Q: What does PET-OMat-S (machine-learned potential) give for Ag substituting for Au in Ti2CoAuGe2 (Pmn21) (1 in 4)?
A: The substitution energy is 0.54 eV.

Task: estimate the DFT (PBE) result for As on the Te site (As_Te) (site 2 of 3) in Cd5HgS3Te3 (P3m1) (1 in 9) (remark: doubtful).
Answer: net spin moment of the cell 0.312 μB and largest spin moment on one atom 0.050 μB

Q: What does DFT (PBEsol) give for the Ta4N5 (001) surface (I4/m) (4.3 Å film)?
A: The surface energy is 1.57 J/m².

Q: What does DFT (PBE) give for the HfN (10-10) surface (P63/mmc) (5.5 Å film)?
A: The mean distance to the nearest neighbour is 2.182 Å, the distance between the film's outermost nuclei is 4.017 Å and the shortest distance between two atoms is 2.162 Å.

Q: What does DFT (PBE) give for the L10 NiCu (110) surface (14.0 Å film)?
A: The calculated band gap is 0.00 eV.

Q: What does DFT (r2SCAN) give for a neutral N vacancy (site 3 of 4) in In3AlN4 (P3m1) (32-atom cell) (remark: doubtful)?
A: The net spin moment of the cell is 0.500 μB and the largest spin moment on one atom is 0.020 μB.

Task: estimate the DFT (r2SCAN) result for Ta2VC3 (Immm).
Answer: density of states within about 0.2 eV of the Fermi level 0.420 states/eV per atom

Q: What does DFT-LDA give for the Li2Sr2CTe (100) surface (Pmn21) (8.2 Å film) (remark: doubtful: it includes the strain energy of another functional's geometry)?
A: The surface energy is 0.54 J/m².